First-principles data

one F atom replacing one O atom in amorphous In-Zn oxide (In:Zn atomic ratio 5:1), at an O site originally bonded to Zn at 2.07 Å, In at 2.16 Å, In at 2.19 Å, In at 2.33 Å; hybrid DFT (HSE06) (remark: a learned potential made the glass; not checked against measurements; one site in one model; includes a lasting rearrangement of the glass); Fermi level, counted upwards from the conduction band minimum, at which the ion takes two electrons and parts into a neutral O vacancy and a distant ion (charge +1): 1.44 eV
F on O's site in amorphous InGaZnO4 (cooled at 270 K/ps), at an O site originally bonded to Ga at 1.90 Å, Zn at 1.98 Å, Zn at 2.05 Å, In at 2.19 Å; hybrid DFT (HSE06) (remark: a learned potential made the glass; not checked against measurements; one site in one model); Fermi level, counted upwards from the conduction band minimum, at which the ion takes two electrons and parts into a neutral O vacancy and a distant ion (charge +1): 0.63 eV